Calculated properties

- SnAlY₆ (space group P4/mmm, no. 123): DFT (PBEsol) mean density of states in a window of roughly ±0.2 eV centred on E_F 1.213 states/eV per atom, isotropic shear modulus μ (Hill approximation) 33.23 GPa, E_Hill 82.89 GPa, C11 88.22 GPa, C12 38.48 GPa, C13 37.38 GPa
- YSrSi₄ (space group I4̄m2, no. 119): r2SCAN+SOC mean density of states in a window of roughly ±0.2 eV centred on E_F 0.300 states/eV per atom
- niobium gallium carbide MAX phase (space group P6₃/mmc, no. 194): WC mean density of states in a window of roughly ±0.2 eV centred on E_F 0.426 states/eV per atom
- VRuPtAu (space group Pmmm), +1.5% biaxial strain in the (100) plane: r2SCAN meta-GGA (remark: doubtful) mean density of states in a window of roughly ±0.2 eV centred on E_F 0.744 states/eV per atom, avg. Fermi velocity v_F 3.236 10⁵ m/s, spin polarization P close to the Fermi level 74.41 %, maximum local spin moment 1.688 Bohr magnetons, energy relative to the unstrained structure 5.385 meV/atom, mean in-plane normal stress in the tension-positive convention 3.781 GPa
- W₃Ta₄ (space group I4/mmm, no. 139): DFT (PBEsol) mean density of states in a window of roughly ±0.2 eV centred on E_F 0.861 states/eV per atom, isotropic shear modulus μ (Hill approximation) 70.89 GPa, E_Hill 194.4 GPa, C11 359.8 GPa, C12 201.7 GPa, C13 196.0 GPa
- GaAg₃Ba₂ (space group Pmm2, no. 25): optB88-vdW mean density of states in a window of roughly ±0.2 eV centred on E_F 0.605 states/eV per atom
- CuAu I: HSE06 hybrid DFT mean density of states in a window of roughly ±0.2 eV centred on E_F 0.188 states/eV per atom
- AlGaNAs (space group P4̄m2, no. 115): LAK mean density of states in a window of roughly ±0.2 eV centred on E_F 0.090 states/eV per atom
- BiInScO₂ (space group I4mm, no. 107), +1.2% equibiaxial strain in (001): DFT-LDA mean density of states in a window of roughly ±0.2 eV centred on E_F 0.240 states/eV per atom
- MgLaAg2 (space group R-3m): TPSS mean density of states in a window of roughly ±0.2 eV centred on E_F 0.805 states/eV per atom, avg. Fermi velocity v_F 4.403 10⁵ m/s
- CuAuSrGe₂ (space group I4̄m2, no. 119): DFT-LDA mean density of states in a window of roughly ±0.2 eV centred on E_F 0.306 states/eV per atom
- Sc2TiN2 (space group R-3m): HSE06 hybrid DFT mean density of states in a window of roughly ±0.2 eV centred on E_F 0.323 states/eV per atom
- TiAuB (space group P-3m1): DFT-LDA mean density of states in a window of roughly ±0.2 eV centred on E_F 0.437 states/eV per atom
- CoYC₂ (space group Amm2, no. 38): HSE06 hybrid DFT mean density of states in a window of roughly ±0.2 eV centred on E_F 0.191 states/eV per atom, avg. Fermi velocity v_F 2.468 10⁵ m/s
- RuTaGe (space group P6̄m2, no. 187): PBEsol+SOC mean density of states in a window of roughly ±0.2 eV centred on E_F 0.511 states/eV per atom, avg. Fermi velocity v_F 5.642 10⁵ m/s
- ZnIr₂V (space group P4/mmm, no. 123), (001) biaxial strain, ε_∥ = +2%, ε_⊥ = 0: OFR2 mean density of states in a window of roughly ±0.2 eV centred on E_F 0.772 states/eV per atom, avg. Fermi velocity v_F 4.660 10⁵ m/s, energy relative to the unstrained structure 17.77 meV/atom, mean in-plane normal stress in the tension-positive convention 10.23 GPa